Simulation summary

compound	symmetry	theory	states at the Fermi level [per eV per atom]
Ti4Mn3Co	P4/mmm, no. 123	r2SCAN	0.64